Simulation summary

| compound | system | functional | remark | formation energy relative to ½ O₂(g) [eV] |
|---|---|---|---|---|
| orthorhombic disilicon dinitride oxide | neutral O vacancy defect (VO), net charge 0 | RPA+ on HSE06's orbitals | this method missed its lab check | 5.84 |